First-principles data

1. BF₃ adsorbed on amorphous HfO₂ with 6.7 F per nm², non-dissociative adsorption, θ = 0.84 nm⁻²: r2SCAN+rVV10 (remark: one small patch, and a learned potential made the glass; the surface is metastable, as it has a lower form) net Bader charge on the adsorbate -0.01 e, vacuum level shift on adsorption 0.42 eV
2. Ag substituting for Al at the (112)[1-10] symmetric tilt grain boundary in θ-CuAl2, one solute atom per 0.83 nm²: RPBE (remark: not checked against measurements; the fracture surfaces are metastable) Rice-Wang change in the work of separation per solute atom (negative if embrittling) (solute left where the cleavage finds it) 0.15 eV